DFT results

We ran r²SCAN on Pd(i) in MgAl2O4 spinel and found that its shortest Pd–O separation, defect charge +3 is 2.00 angstrom, its shortest Pd–O separation, defect charge +2 is 2.03 angstrom, its shortest Pd–O separation, defect charge +1 is 1.89 angstrom, its shortest Pd–O separation, defect charge 0 is 1.92 angstrom and its shortest Pd–O separation, defect charge -2 is 2.16 angstrom.